Calculated properties

Compound	Case	Method	Remark	Mean bond length of OH bound to 3 cations (at the face with the higher vacuum level) [Å]	Mean Bader charge of OH bound to 3 cations (at the face with the higher vacuum level) [e]
freestanding (101)-oriented tetragonal Hf$_{0.5}$Zr$_{0.5}$O$_{2}$ (P42/nmc) thin film with a thickness of 5 cation layers	indices based on a 3.6 × 3.6 × 5.2 Å unit cell, layered Hf/Zr ordering, 2 adsorbed H$_{2}$O per face, 45 Å² surface cell	r2SCAN+rVV10	not checked against measurements; it may have no barrier to the lower form; sensitive to the arrangement of H; only metastable	2.33	-0.69